the reaction Ti(C6H6)2(g) + 2 SiH4(g) → TiSi2(s) + C6H6(g) + 3 C2H4(g) + H2(g) was studied in ωB97M(2) with measured sublimation enthalpies and rev-vdW-DF2's formation energy of the solid (remark: the same calculation in ωB97M-V missed its lab check), where its enthalpy change of the reaction at 298 K equals -1.29 eV.
the reaction Mo(PF3)6(g) + 8/3 SiH3Cl(g) → MoSi2(s) + 2/3 SiCl4(g) + 6 PF3(g) + 4 H2(g) was studied in ωB97M-V with measured sublimation enthalpies and rev-vdW-DF2's formation energy of the solid (remark: this method missed its lab check), where its enthalpy change of the reaction at 298 K equals 0.40 eV.
Within ωB97M-V with measured sublimation enthalpies, the reaction Rh(acac)(cod)(g) + 22 HCOOH(g) → Rh(s) + 35 CO(g) + 41/2 H2(g) + 11 H2O(g) (acac: acetylacetonate, cod: 1,5-cyclooctadiene) (remark: this method missed its lab check) is found to have an enthalpy change of the reaction at 298 K of 23.09 eV.
the reaction Ru(tmm)(CO)3(g) + 4 O3(g) → Ru(s) + 5 CO2(g) + 2 CO(g) + 3 H2O(g) (tmm: trimethylenemethane) was studied in ωB97M(2) with measured sublimation enthalpies (remark: the same calculation in ωB97M-V missed its lab check), where its enthalpy change of the reaction at 298 K equals -32.70 eV.
Within ωB97M(2) with measured sublimation enthalpies and rev-vdW-DF2's formation energy of the solid, the reaction 5 Ti(N(CH3)2)2Cl2(g) + 3 SiCl4(g) + 6 H2(g) → Ti5Si3(s) + 10 CH3NCH2(g) + 22 HCl(g) (remark: the same calculation in ωB97M-V missed its lab check) is found to have an enthalpy change of the reaction at 298 K of 30.06 eV.
the reaction Co(EtCp)2(g) + 5 (CH3)3CNH2(g) → Co(s) + 5 CH3C(CH2)NH2(g) + 19/2 C2H4(g) was studied in ωB97M(2) with measured sublimation enthalpies (remark: the same calculation in ωB97M-V missed its lab check), where its enthalpy change of the reaction at 298 K equals 12.22 eV.
the reaction Ir(CH2CHCH2)(CO)3(g) + 19/2 O3(g) → Ir(s) + 6 CO2(g) + 2 H2(g) + 19/2 O2(g) + 1/2 H2O(g) was studied in ωB97M(2) with measured sublimation enthalpies (remark: the same calculation in ωB97M-V missed its lab check), where its enthalpy change of the reaction at 298 K equals -38.36 eV.
Within CCSD(T) with measured sublimation enthalpies, the reaction Ni(acac)2(g) + 3 N2H4(g) → Ni(s) + 6 HCN(g) + 4 CO(g) + 10 H2(g) (acac: acetylacetonate) is found to have an enthalpy change of the reaction at 298 K of 8.22 eV.
Within CCSD(T) with measured sublimation enthalpies and rev-vdW-DF2's formation energy of the solid, the reaction TaH3Cp2(g) + Si2H6(g) → TaSi2(s) + 2 CpH(g) + 7/2 H2(g) is found to have an enthalpy change of the reaction at 298 K of -0.92 eV.
the reaction 3 Al(CH3CH(CH2)CH3)3(g) + Cu(P(CH3)3)(acac)(g) → CuAl2(s) + Al(CH3CH(CH2)CH3)2(acac)(g) + 7 CH3C(CH2)CH3(g) + P(CH3)3(g) + 7/2 H2(g) (acac: acetylacetonate) was studied in CCSD(T) with measured sublimation enthalpies and rev-vdW-DF2's formation energy of the solid, where its enthalpy change of the reaction at 298 K equals 1.79 eV.
Within CCSD(T) with measured sublimation enthalpies, the reaction Pt(CH3)2(cod)(g) + 20 N2O(g) → Pt(s) + 10 CO2(g) + 9 H2(g) + 20 N2(g) (cod: 1,5-cyclooctadiene) is found to have an enthalpy change of the reaction at 298 K of -59.78 eV.
the reaction of WBr5 vapor with 5 equiv of SiH(CH3)3 gas yielding solid tungsten, 5 equiv of SiBr(CH3)3 gas and 5/2 equiv of H2 gas was studied in ωB97M-V with measured sublimation enthalpies (remark: this method missed its lab check), where its enthalpy change of the reaction at 298 K equals -5.28 eV.
the reaction Ni(acac)2(g) + 3 SiH2I2(g) → NiSi(s) + 2 SiI3OC(CH3)(CHC(CH3)(O))(g) + 3 H2(g) (acac: acetylacetonate) was studied in ωB97M(2) with measured sublimation enthalpies and rev-vdW-DF2's formation energy of the solid (remark: the same calculation in ωB97M-V missed its lab check), where its enthalpy change of the reaction at 298 K equals -2.10 eV.
Within ωB97M(2) with measured sublimation enthalpies and rev-vdW-DF2's formation energy of the solid, the reaction Co(EtCp)2(g) + 2 SiH3CH3(g) → CoSi2(s) + 2 cyclo[C(CHCH3)CHCHCHCH](g) + 2/7 cyclo[C(CCH2)CHCHCHCH](g) + 43/7 H2(g) (remark: the same calculation in ωB97M-V missed its lab check) is found to have an enthalpy change of the reaction at 298 K of 3.90 eV.
Within ωB97M(2) with measured sublimation enthalpies, the reaction Mo(N(CH3)2)4(g) + 4 NH3(g) → Mo(s) + 8 HCN(g) + 14 H2(g) (remark: the same calculation in ωB97M-V missed its lab check) is found to have an enthalpy change of the reaction at 298 K of 12.18 eV.
the reaction Cu(hfac)2(g) + [AlI3]2(g) + 21/2 H2(g) → CuAl(s) + Al(hfac)I2(g) + CH3CCH(g) + C2H4(g) + 2 H2O(g) + 6 HF(g) + 4 HI(g) (hfac: hexafluoroacetylacetonate) was studied in ωB97M-V with measured sublimation enthalpies and rev-vdW-DF2's formation energy of the solid (remark: this method missed its lab check), where its enthalpy change of the reaction at 298 K equals -0.94 eV.